Simulation summary

tantalum ruthenium boride (TaRuB) (Pmma), point defect Hf_{Ta} (11-fold site), on 1 of 12 sublattice sites by r2SCAN (remark: doubtful: the cells may differ in a second way, such as a distortion that only some of them made, so their differences needn't come from the stated change) → average DOS within approximately ±0.4 eV of the Fermi level 0.441 states/eV per atom